Calculated properties

Compound & Symmetry & Case & Functional & Remark & Average electron effective mass [m₀] \\
\hline
As$_2$S$_3$ & P$\bar{1}$ & uniaxially strained by +1.5% along [010] & r2SCAN+D3(BJ) & doubtful & 0.93 \\